Calculated properties

compound  symmetry  system  theory  result
TaNb4  I4/m  (001) face, 9.8-Å-thick slab  HSE12s  work function 3.5 eV
Sr2CuO3 (distrontium cuprate)  Immm  hydrogen dopant on an oxygen site (H_O) (next to 1 Cu), 1/15 substitution  N12  substitutional energy 3.3 eV